DFT results

According to r²SCAN with the coupling to phonons, Sc2ZrTiN4 (R-3m) has a Sommerfeld coefficient γ in r2SCAN of 8.63 mJ/(mol K²).
According to DFT (PBEsol), ScTa4C4 (I4/m) has a bulk modulus of 250 GPa.
According to r2SCAN meta-GGA, a (010) slab of Zn2AsI (Pna21) has a surface energy of 0.34 J/m².
At the HSE06 hybrid DFT level, Y2O2Te (I4/mmm) shows a volume of 19.1 Å³ per atom.
According to r2SCAN meta-GGA, HfTi3 (P63/mmc) has a bulk modulus of 114 GPa.
At the r²SCANh level, CuTa3O8 (Pmma) shows a magnetic moment of 0.00 μB per atom.
According to r2SCAN meta-GGA, Ba3Pt4Al2 (P-62m) has a field gradient Vzz at Al of 3.58 10²¹ V/m², an asymmetry η of the gradient at Al of 0.00 and a quadrupole coupling of ²⁷Al of 12.71 MHz.
According to r2SCAN meta-GGA, Nd2Zr3O9 (P-1) has a density of 6.29 g/cm³ and an energy above competing phases of 7 meV/atom.
According to r²SCAN+rVV10, ordered Hg2GaTe3I0.5Br0.5 (Cm) has a volume of 33.6 Å³ per atom.
At the HSE06 hybrid DFT level, ZnBe4Te5 (I-4m2) (temperature: 300) shows a lattice thermal conductivity in its best direction at 300 K by the Boltzmann equation in HSE06 of 31.28 W/(m K), a mean lattice thermal conductivity with one isotope of each element at 300 K by the Boltzmann equation in HSE06 of 31.65 W/(m K), a share of the heat-carrying phonons' scattering that is by four-phonon collisions at 300 K by the Boltzmann equation in HSE06 of 9.0 %, a free path beyond which half of the heat is carried at 300 K by the Boltzmann equation in HSE06 of 108.2 nm, a lattice thermal conductivity along a at 300 K by the Boltzmann equation in HSE06 of 31.28 W/(m K) and a lattice thermal conductivity along b at 300 K by the Boltzmann equation in HSE06 of 31.28 W/(m K).
According to r²SCAN+rVV10, AgBi4Te2 (R3m) has a density of 8.92 g/cm³, an energy above competing phases of 44 meV/atom, a cohesive energy of 2.71 eV/atom and a states at Fermi level of 0.111 per eV per atom.
According to r²SCAN+D4, ZrTeSe (P3m1) has a share of sunlight that a flat surface absorbs of 59 %, a plasmonic quality −ε1/ε2 at 633 nm of 0.22, a reflectance at 633 nm of 52 % and a contrast of the reflectance between polarisations at 633 nm of 30 points.
At the r²SCAN, for the best-conducting or the mean polarisation level, Ca4InPb3 (Im-3m) shows an energy of the lowest plasmon for the best-conducting or the mean polarisation of 11.93 eV.
At the r2SCAN meta-GGA level, tetragonal Mo2B (I4/mcm) shows a magnetic moment of 0.00 μB per atom.
According to AMSET (on r²SCAN's bands), distorted perovskite SrHfS3 (wavelength: 355, thickness: 2000, diameter: 80, bias: 5, gap: HSE06, bands: semilocal) has a mobility of electrons in the photodiode of 31.1 cm²/(V s) and a mobility of holes in the photodiode of 24.6 cm²/(V s).
At the r²SCAN+rVV10 level, K4ZnBi2 (R-3m) (temperature: 300) shows a lattice thermal conductivity in its best direction at 300 K by the Boltzmann equation in r2SCAN of 0.83 W/(m K), a mean lattice thermal conductivity with one isotope of each element at 300 K by the Boltzmann equation in r2SCAN of 0.81 W/(m K), a share of the heat-carrying phonons' scattering that is by four-phonon collisions at 300 K by the Boltzmann equation in r2SCAN of 13.4 %, a free path beyond which half of the heat is carried at 300 K by the Boltzmann equation in r2SCAN of 15.1 nm, a lattice thermal conductivity along a at 300 K by the Boltzmann equation in r2SCAN of 0.83 W/(m K) and a lattice thermal conductivity along b at 300 K by the Boltzmann equation in r2SCAN of 0.83 W/(m K).